Simulation summary

According to N12, a neutral missing Mo atom (next to 7 Ta and 1 W) in Mo6Ta5W in Immm (24-atom cell) has an electronic density of states near the Fermi level (within about 0.4 eV) of 0.776 states/eV per atom.
According to DFT (LDA), Al3Cu2Ni in P4/mmm has an electronic density of states near the Fermi level (within about 0.4 eV) of 0.227 states/eV per atom.